Calculated properties

Compound	Space group	System	Functional	Remark	Result
ZnLuAlTe4	I-4	-	GGA-PBEsol	-	volume 33.3 Å³/atom
HfS6VZr	P312	-	vdW-DF-C09	-	formation energy -1.57 eV/atom
CoSiTa	F-43m	-	DFT-LDA	-	mean electron effective mass 1.45 m_e
CGeO4	I-4	-	vdW-DF2	-	shear modulus (Hill average) 36.07 GPa; Young's modulus (Hill average) 90.45 GPa; elastic constant C11 109.8 GPa; elastic constant C12 10.45 GPa; elastic constant C13 55.71 GPa
CoInRe	I4mm	lattice fixed to that of MnCoIn	HSE	-	calculated band gap 0.00 eV
ordered Mo0.5W0.5S2	P-6m2	-	rev-vdW-DF2	-	density 6.305 g/cm³; mean distance to the nearest neighbour 2.413 Å; lattice constant a 3.169 Å; lattice constant c 12.36 Å; mean distance from the W site to its 6 nearest neighbours 2.416 Å
Fe2Mn2Pd3	Imm2	strained +6.75% in shear between [100] and [010]	GGA-PBEsol	doubtful	calculated band gap 0.00 eV
Al2GaSb3	P3m1	-	PET-OMat-S (machine-learned potential)	-	formation energy -0.14 eV/atom
Ca3In2O5Se	P4/mmm	-	GGA-PBEsol	without LO-TO splitting	highest zone-center phonon frequency 683 cm-1
S3Zr	Cmcm	pressure: 1.5 GPa	TPSS	-	mean electron effective mass 0.73 m_e
In2O4Yb	C2/m	-	HSE	4f levels left out	calculated band gap 1.91 eV
H2Mn2O3	P-3m1	-	r²SCAN+rVV10	not the ground state	mean electron effective mass 0.35 m_e
Co2V3	C2/c	-	optPBE-vdW	-	density of states within about 0.4 eV of the Fermi level 1.329 states/eV per atom
Al5As4In2Sb3	R3m	-	PET-OMat-S (machine-learned potential)	-	lowest optical phonon at the zone centre (negative if imaginary) 28.82 cm⁻¹
ordered Pb2SnS1.5Se1.5	Cm	(100) biaxial strain, ε∥ = -1.5%, ε⊥ = 0	r²SCAN	-	energy relative to the unstrained cell 3.336 meV/atom; mean in-plane stress, positive in tension -1.272 GPa
C10H6P4O4	Fmmm	-	HISS	-	calculated band gap 0.71 eV